Calculated properties

| compound | symmetry | functional | result |
|---|---|---|---|
| Au3Bi2Cs3 | R-3m | r2SCAN+rVV10 | nearest neighbours (Au–Bi) 2.74 Å; nearest neighbours (Cs–Cs) 3.63 Å; nearest neighbours (Cs–Au) 3.82 Å |
| TiAgAl2 | P4/mmm | DFT (r2SCAN) | nearest neighbours (Ti–Al) 2.80 Å; nearest neighbours (Ag–Al) 2.82 Å |
| As2Ba2Li | C2/m | r2SCAN+rVV10 | nearest neighbours (As–As) 2.50 Å; nearest neighbours (Li–As) 2.52 Å; nearest neighbours (Ba–As) 3.33 Å |
| C16H16O14U | P-1 | r2SCAN+rVV10 | nearest neighbours (H–O) 0.97 Å; nearest neighbours (H–C) 1.08 Å; nearest neighbours (C–O) 1.24 Å; nearest neighbours (C–C) 1.38 Å; nearest neighbours (U–O) 1.79 Å |
| C5H6BrClN4 | C2/c | r2SCAN+rVV10 | nearest neighbours (H–N) 1.01 Å; nearest neighbours (C–H) 1.09 Å; nearest neighbours (C–N) 1.32 Å; nearest neighbours (C–C) 1.37 Å; nearest neighbours (C–Cl) 1.74 Å; nearest neighbours (C–Br) 1.88 Å |
| Al4AuSc5 | P4/mmm | DFT (r2SCAN) | nearest neighbours (Sc–Au) 2.91 Å; nearest neighbours (Sc–Al) 2.92 Å |
| BiCrF6 | R-3 | r2SCAN+U | nearest neighbours (Cr–F) 1.91 Å; nearest neighbours (Bi–F) 2.27 Å |
| Ca5PbCl12 | C2/m | r2SCAN+rVV10 | nearest neighbours (Ca–Cl) 2.74 Å; nearest neighbours (Pb–Cl) 2.89 Å |
| F8FeLi6 | Immm | r2SCAN+U | nearest neighbours (Fe–F) 2.01 Å; nearest neighbours (Li–F) 2.02 Å |
| AuSn3Y2 | Fmmm | DFT (r2SCAN) | nearest neighbours (Au–Sn) 2.62 Å; nearest neighbours (Y–Sn) 3.27 Å |
| ClPoSb | P3m1 | r2SCAN+rVV10 | nearest neighbours (Sb–Cl) 3.00 Å; nearest neighbours (Sb–Po) 3.02 Å |
| GeS2SiY4 | I-4m2 | DFT (r2SCAN) | nearest neighbours (Y–Ge) 2.86 Å; nearest neighbours (Y–S) 2.86 Å; nearest neighbours (Y–Si) 2.86 Å |
| PdRhVS4 | Imma | DFT (r2SCAN) | nearest neighbours (Pd–S) 2.31 Å; nearest neighbours (Rh–S) 2.38 Å; nearest neighbours (V–S) 2.39 Å |
| O4PbSiTl2 | Pmn21 | r2SCAN+rVV10 | nearest neighbours (Si–O) 1.62 Å; nearest neighbours (Pb–O) 2.24 Å; nearest neighbours (Tl–O) 2.43 Å |
| YScSe3 | Imm2 | r2SCAN+rVV10 | nearest neighbours (Sc–Se) 2.70 Å; nearest neighbours (Y–Se) 2.78 Å |
| K2LiNiBr6 | R-3m | r2SCAN+U+rVV10 | nearest neighbours (Ni–Br) 2.50 Å; nearest neighbours (Li–Br) 2.62 Å; nearest neighbours (K–Br) 3.49 Å |
| Zr5In2Si2 | Cmce | DFT (r2SCAN) | nearest neighbours (Si–Si) 2.45 Å; nearest neighbours (Zr–Si) 2.67 Å; nearest neighbours (Zr–In) 2.96 Å |
| Fe3Ge2Mn3 | P-6m2 | DFT (r2SCAN) | nearest neighbours (Fe–Fe) 2.54 Å; nearest neighbours (Mn–Mn) 2.62 Å; nearest neighbours (Fe–Ge) 2.63 Å; nearest neighbours (Mn–Ge) 2.63 Å |
| La2NiRu3 | R-3m | DFT (r2SCAN) | nearest neighbours (Ru–Ru) 2.65 Å; nearest neighbours (Ni–Ru) 2.72 Å; nearest neighbours (La–Ru) 3.12 Å |
| LaN6Zr4 | Cmcm | DFT (r2SCAN) | nearest neighbours (Zr–N) 2.07 Å; nearest neighbours (La–N) 2.46 Å |
| CaLa2MgIr | P4/mmm | DFT (r2SCAN) | nearest neighbours (Mg–Ir) 2.68 Å; nearest neighbours (La–Ir) 2.79 Å; nearest neighbours (Ca–La) 3.87 Å |
| Ba4HfS6 | R-3c | r2SCAN+rVV10 | nearest neighbours (Hf–S) 2.57 Å; nearest neighbours (Ba–S) 3.08 Å |
| Cs3H6Ir | Fm-3m | DFT (r2SCAN) | nearest neighbours (Ir–H) 1.68 Å; nearest neighbours (Cs–H) 2.87 Å |
| Ge2MgNi | P4/nmm | DFT (r2SCAN) | nearest neighbours (Ni–Ge) 2.36 Å; nearest neighbours (Mg–Ge) 2.69 Å |